{"compound": "C4H3CuI2N2", "space_group": "P21/c", "method": "HSE06", "theoretical minimum direct band gap [eV]": 2.05, "theoretical band gap in the presence of spin-orbit coupling [eV]": 1.77, "theoretical smallest same-k valence-to-conduction gap with SOC [eV]": 1.93}